Calculations on BaZrTeO6 (P312) with DFT-r2SCAN yield an energy of a vacancy of O in a face of 2.52 eV.
With r2SCAN+rVV10, we obtain for OsSi4P4 (P1) a magnetic moment of 0.0 μB per atom.
Calculations on a Hf3NiGe3(113) slab (C2/m) (no spin) with DFT-PBEsol yield a work function of 4.5 eV.
Calculations on a B20 CoSi(210) slab (no spin) with DFT-r2SCAN yield a work function of 4.9 eV. Measurements on CoSi (P213) find a work function of 4.87 eV (polycrystal).
Calculations on an Y6GaSe4S(10-1) slab (C2/m) with r2SCAN+rVV10 yield a work function of 2.9 eV.
With r2SCAN+rVV10, we obtain for Sr2Au2Bi (Cmmm) a density of 9.27 g/cm³, an energy above competing phases of 11 meV/atom, a cohesive energy of 3.68 eV/atom and a states at Fermi level of 0.27 per eV per atom.
Calculations on Hf3AlO (Cmcm) with DFT-r2SCAN yield a magnetic moment of 0.0 μB per atom.
Calculations on Nb5Sn (Cmmm) with DFT-r2SCAN yield a shear modulus of 54 GPa and a Young's modulus of 146 GPa.